Calculated properties

Q: What does r²SCAN+rVV10 give for the reaction BH3(g) → BH2* + H* (dissociative adsorption; BH2 goes to the C atom and H to the Si atom) at the two atoms of one dimer (bare Si and bare C) on 2×1 reconstruction of the clean Si(001) surface (surface cell area 2.36 nm²)?
A: The product-state bond length of the newly formed B–C bond is 1.56 Å and the product-state bond length of the newly formed H–Si bond is 1.51 Å.